crystal  space group  system  functional  result
Ga2Al3CoSc3  P-62m  -  DFT (LDA)  density of states within about 0.2 eV of the Fermi energy 0.409 states/eV per atom
WV3C4  Pmm2  on the lattice of WMo3C4  DFT (r2SCAN)  density of states within about 0.2 eV of the Fermi energy 0.950 states/eV per atom
SnZnMg6  Amm2  -  DFT (r2SCAN)  density of states within about 0.2 eV of the Fermi energy 0.349 states/eV per atom
Rh3Ru  I4/mmm  -  hybrid DFT (HSE06)  density of states within about 0.2 eV of the Fermi energy 0.886 states/eV per atom; Fermi velocity averaged over the Fermi surface 6.288 10⁵ m/s
Fe5Ir  C2/m  -  hybrid DFT (HSE06)  density of states within about 0.2 eV of the Fermi energy 0.366 states/eV per atom; DOS spin polarization near EF -44.58 %; maximum spin magnetic moment on a single atom 3.207 μ_B
Cu2BaAs2  P4/nmm  -  DFT (r2SCAN)  density of states within about 0.2 eV of the Fermi energy 0.388 states/eV per atom
Al3Pt4Ti  P4/mmm  -  r2SCAN+SOC  density of states within about 0.2 eV of the Fermi energy 0.437 states/eV per atom
orthorhombic chromium monoboride  -  shear strain of +0.75% between the [001] and [010] directions  hybrid DFT (HSE06)  density of states within about 0.2 eV of the Fermi energy 0.411 states/eV per atom; Fermi velocity averaged over the Fermi surface 4.963 10⁵ m/s; elastic strain energy 0.358 meV per atom; shearing stress 1.885 GPa